Computed values

* hydroxylated α-cristobalite SiO$_2$(101) with 4.9 single silanols per nm², reaction O-Sb(OEt)2* + H2S → O-Sb(OEt)(SH)* + EtOH (co-reactant's ligand exchange; following O-H* + Sb(OEt)3 → O-Sb(OEt)2* + EtOH; the grafted Sb is bonded to one O of the surface), 1.63 nm² surface cell: r2SCAN+rVV10 length of the new Sb-S bond in the product 2.43 Å